Calculated properties

When a ruthenium-for-molybdenum substitution (RuMo) in hexagonal Nb2MoCN2 (space group P-6m2, No. 187) (site fraction 1/4) is calculated with PET-MAD-S 1.6 (machine-learned potential), the ΔE_sub is 2.13 eV.

We ran TPSS on a tellurium-for-selenium substitution (TeSe) (site 2 of 6) in monoclinic MgCd4ZnSe6 (space group Pm, No. 6) (site fraction 1/12) (remark: doubtful: it includes the strain energy of another functional's geometry) and found that its ΔE_sub is 0.56 eV.

We ran DFT (LDA) on an antimony-for-selenium substitution (SbSe) in rhombohedral ordered SnS0.5Se0.5 (space group R-3m, No. 166) (site fraction 1/7) (remark: doubtful) and found that its ΔE_sub is 1.12 eV.

When a chlorine-for-tellurium substitution (ClTe) (site 5 of 7) in trigonal WMo3SeTe7 (space group P3m1, No. 156) (site fraction 1/28) is calculated with r2SCAN+rVV10, the ΔE_sub is -0.22 eV.

We ran DFT (LDA) on Cd substituting for Al (next to 8 Al and 4 Cu) in Cu2Al3 (space group I4/mmm) (1 in 15) (remark: doubtful: it includes the strain energy of another functional's geometry) and found that its ΔE_sub is 0.59 eV.

We ran SevenNet-0 (machine-learned potential) on a silver-for-palladium substitution (AgPd) in kotulskite (palladium monotelluride) (site fraction 1/16) and found that its ΔE_sub is 0.73 eV.

We ran MACE-MPA-0 (machine-learned potential) on an iron-for-tungsten substitution (Fe(W)) (site 1 of 2) in orthorhombic W2MoVS8 (space group Pmm2, No. 25) (site fraction 1/4) (remark: doubtful: it includes the strain energy of another functional's geometry) and found that its ΔE_sub is 2.34 eV.

We ran DFT-PBEsol on a germanium-for-aluminum substitution (GeAl) in CaF2-type platinum dialuminide (site fraction 1/16) and found that its ΔE_sub is 0.62 eV.

When Pb substituting for In in delafossite AgInO2 (space group R-3m) (1 in 7) is calculated with PET-OMAD-S (machine-learned potential), the ΔE_sub is 2.06 eV.

When an aluminum-for-silicon substitution (AlSi) (site 3 of 6) in monoclinic Si6CGe5 (space group Cm, No. 8) (site fraction 1/18) is calculated with DFT-PBEsol (remark: doubtful: it includes the strain energy of another functional's geometry), the ΔE_sub is 0.34 eV.

When an arsenic-for-selenium substitution (AsSe) in rhombohedral NaLaOSe (space group R3m, No. 160) (site fraction 1/13) is calculated with DFT-PBE, the ΔE_sub is 2.79 eV.

We ran DFT-PBE on a calcium-for-strontium substitution (CaSr) (12-fold site) in n = 2 Ruddlesden–Popper Sr3Ti2O7 (site fraction 1/6) and found that its ΔE_sub is 0.32 eV.

When a mercury-for-aluminum substitution (HgAl) in trigonal ordered Ga0.5Al0.5As (space group P3m1, No. 156) (1-in-9 doping, with -0.8% equibiaxial strain parallel to (0001)) is calculated with PET-OMAD-S (machine-learned potential), the ΔE_sub is 1.56 eV.

We ran MACE-MPA-0 (machine-learned potential) on a palladium-for-cobalt substitution (PdCo) in tetragonal YCo2B2 (space group I4/mmm, No. 139) (site fraction 1/10) and found that its ΔE_sub is 0.96 eV.

We ran PBE+D3(BJ) on Sb substituting for Hf in 1T-HfS2 (space group P-3m1) (under +3% of biaxial strain in the (0001) plane, 1 in 9) and found that its ΔE_sub is 4.48 eV.

When a zinc-for-aluminum substitution (ZnAl) in rhombohedral InAlS3 (space group R32, No. 155) (site fraction 1/6) is calculated with RPBE, the ΔE_sub is 2.04 eV.

We ran PET-OMAD-S (machine-learned potential) on a phosphorus-for-carbon substitution (PC) in cubic MgCNi3 (space group Pm-3m, No. 221) (site fraction 1/8) and found that its ΔE_sub is -0.54 eV.

We ran DFT-r2SCAN on a phosphorus-for-germanium substitution (PGe) (site 3 of 3) in monoclinic SnSi4C2Ge3 (space group Cm, No. 8) (site fraction 1/9) and found that its ΔE_sub is -0.18 eV.

We ran SevenNet-l3i5 (machine-learned potential) on Mn substituting for Zn in Cd2ZnTe3 (space group I-4m2) (1 in 5) and found that its ΔE_sub is 0.61 eV.

We ran DFT (LDA) on a nickel-for-platinum substitution (NiPt) in trigonal Pt2Al3 (space group P-3m1, No. 164) (site fraction 1/12) (remark: doubtful: it includes the strain energy of another functional's geometry) and found that its ΔE_sub is 1.10 eV.

We ran DFT-PBEsol on an indium-for-magnesium substitution (InMg) (16-fold site) in cubic Mg16ScAl12 (space group I-43m, No. 217) (site fraction 1/16) and found that its ΔE_sub is 0.12 eV.

When a chlorine-for-sulfur substitution (ClS) in monoclinic HfSSe (space group P2_1/m, No. 11) (site fraction 1/8) is calculated with revPBE (remark: doubtful: it includes the strain energy of another functional's geometry), the ΔE_sub is 0.06 eV.

We ran PET-MAD-S 1.6 (machine-learned potential) on a bismuth-for-titanium substitution (BiTi) in TiN (titanium nitride) (site fraction 1/16) and found that its ΔE_sub is 8.94 eV.

When a tellurium-for-sulfur substitution (TeS) in tetragonal LaCuOS (lanthanum copper oxysulfide) (space group P4/nmm, No. 129) (site fraction 1/8) is calculated with DFT-PBE, the ΔE_sub is 0.85 eV.

We ran PBEsol+D3 on Mg substituting for Al (next to 3 As and 1 Sb) in Al2AsSb (space group R3m) (1 in 14) (remark: doubtful: it includes the strain energy of another functional's geometry) and found that its ΔE_sub is -0.15 eV.

We ran optB86b-vdW on a bismuth-for-zinc substitution (BiZn) in tetragonal LaZnPO (space group P4/nmm, No. 129) (1 in every 8, with -2.4% equibiaxial strain parallel to (001) in the ordered crystal's frame) (remark: doubtful: it includes the strain energy of another functional's geometry) and found that its ΔE_sub is 3.92 eV.

We ran optB88-vdW on a bismuth-for-tellurium substitution (BiTe) in trigonal HfTe2 (hafnium ditelluride) (space group P-3m1, No. 164) (site fraction 1/18) (remark: doubtful: it includes the strain energy of another functional's geometry) and found that its ΔE_sub is 1.74 eV.

When Ga substituting for Si (site 2 of 2) in 4H-SiC (space group P63mc) (1 in 16) is calculated with revTPSS (remark: doubtful: it includes the strain energy of another functional's geometry), the ΔE_sub is 2.60 eV.

We ran SevenNet-0 (machine-learned potential) on an antimony-for-lead substitution (SbPb) in orthorhombic Au2PbP2 (space group Cmcm, No. 63) (site fraction 1/6) and found that its ΔE_sub is 0.22 eV.

We ran DFT-PBEsol on Co substituting for Ni in Ni3Si (space group Pm-3m) (1 in 24) and found that its ΔE_sub is 0.37 eV.

When an iron-for-cobalt substitution (FeCo) in hexagonal RhCo (space group P-6m2, No. 187) (site fraction 1/18) is calculated with DFT-r2SCAN (remark: doubtful: it includes the strain energy of another functional's geometry), the ΔE_sub is -0.12 eV.

We ran DFT-PBEsol on a zinc-for-gallium substitution (ZnGa) (site 3 of 4) in monoclinic ordered In0.2Ga0.8Sb (space group Cm, No. 8) (site fraction 1/12) (remark: doubtful) and found that its ΔE_sub is 0.28 eV.